Simulation summary

- cubic Y2O3 (Ia-3), N on O's site next to a vacancy of Y, charge -3, spin 1/2, on the Y site with 6 O at a mean 2.28 Å, about C1 symmetry, nucleus: Y with 5 O at 2.12 to 2.40 Å and 1 N at 2.31 Å, 2.31 Å from the atom with the most spin: HSE06 hybrid DFT (remark: the isotropic part lacks core polarization) isotropic hyperfine constant a of yttrium-89 -0.28 MHz, ⁸⁹Y dipolar hyperfine coupling constant T (A∥ = A_iso + 2T) -1.75 MHz
- monoclinic HfO2 (P21/c), La on Hf's site next to Y on Hf's site, charge -1, spin 1/2, about C1 symmetry, nucleus: Y with 7 O at 2.15 to 2.46 Å, part of the defect, 2.17 Å from the atom with the most spin: HSE06 hybrid DFT (remark: this charge is never the stable one; the isotropic part lacks core polarization) isotropic hyperfine constant a of yttrium-89 8.01 MHz, ⁸⁹Y dipolar hyperfine coupling constant T (A∥ = A_iso + 2T) -0.54 MHz